First-principles data

Q: What does HSE06 hybrid DFT give for Al-site Y paired with Al-site Ge ($\mathrm{Y_{Al}}$–$\mathrm{Ge_{Al}}$) in wurtzite AlN [P6$_3$mc, hexagonal] (charge 0, spin 1/2, about C1 symmetry, nucleus: N with 3 Al at 1.87 to 1.92 Å and 1 Ge at 1.95 Å, 1.95 Å from the atom with the most spin) (remark: this charge is never the stable one)?
A: The isotropic ¹⁴N hyperfine coupling a is 62.8 MHz, the axial ¹⁴N hyperfine coupling b (A∥ = a + 2b) is 5.58 MHz, the quadrupole coupling eQVzz/h of ¹⁴N is 1.63 MHz, the field-gradient asymmetry η is 0.22, the net spin on the atom (in its Voronoi cell) is 0.126 electrons and the net s spin on the atom (in its PAW sphere) is 0.021 electrons.

Task: estimate the HSE06 hybrid DFT result for Si-site Ge paired with Si-site B ($\mathrm{Ge_{Si}}$–$\mathrm{B_{Si}}$) in β-Si$_3$N$_4$ [P6$_3$/m, hexagonal] (charge 0, spin 1/2, about Cs symmetry, nucleus: N with 1 B at 1.58 Å and 2 Si at 1.73 Å, 2.59 Å from the atom with the most spin, mean of 2 alike).
Answer: isotropic ¹⁴N hyperfine coupling a 3.23 MHz, axial ¹⁴N hyperfine coupling b (A∥ = a + 2b) 1.71 MHz, quadrupole coupling eQVzz/h of ¹⁴N -2.56 MHz, field-gradient asymmetry η 0.40, net spin on the atom (in its Voronoi cell) 0.027 electrons and net s spin on the atom (in its PAW sphere) 0.002 electrons

Task: estimate the DD-PBE0 on HSE06 geometries result for Ga-site Zn paired with Ga-site Zn ($\mathrm{Zn_{Ga}}$–$\mathrm{Zn_{Ga}}$) in hexagonal GaN (charge -1, spin 1/2, about Cs symmetry, nucleus: N with 2 Ga at 1.92 to 1.93 Å and 2 Zn at 2.06 to 2.07 Å, with the most spin).
Answer: isotropic ¹⁴N hyperfine coupling a 16.5 MHz, axial ¹⁴N hyperfine coupling b (A∥ = a + 2b) 25.2 MHz, quadrupole coupling eQVzz/h of ¹⁴N 3.67 MHz and net spin on the atom (in its Voronoi cell) 0.521 electrons

Q: What does HSE06 hybrid DFT give for B-site Si paired with N-site C ($\mathrm{Si_{B}}$–$\mathrm{C_{N}}$) in hexagonal BN (at the measured lattice, charge +1, spin 1/2, about Cs symmetry, nucleus: N with 2 B at 1.44 to 1.45 Å and 1 Si at 1.67 Å, 2.76 Å from the atom with the most spin, mean of 2 alike)?
A: The isotropic ¹⁴N hyperfine coupling a is 1.92 MHz, the axial ¹⁴N hyperfine coupling b (A∥ = a + 2b) is 1.09 MHz, the quadrupole coupling eQVzz/h of ¹⁴N is -1.32 MHz, the field-gradient asymmetry η is 0.24, the net spin on the atom (in its Voronoi cell) is 0.016 electrons and the net s spin on the atom (in its PAW sphere) is 0.001 electrons.